Simulation summary

formula; symmetry; theory; average distance from Ba to its 3 nearest neighbors [Å]; average distance from Sr to its 3 nearest neighbors [Å]
Ba3SrAu2O4I2; Cm; r²SCAN; 2.583; 2.470